Formula; Symmetry; Theory; Formation energy from the elements [eV atom⁻¹]
Ba8Zn7RhC8O24F16; Pm, monoclinic; r²SCAN; -2.51